Computed values

We ran SevenNet-0 (machine-learned potential) on PbMg₂As₂O₈ in R3̄ (remark: without LO-TO splitting) and found that its top zone-centre optical mode is 849 1/cm. We ran GGA-PBEsol on BaZrSn₂O₇ in C2 (remark: without LO-TO splitting) and found that its top zone-centre optical mode is 772 1/cm.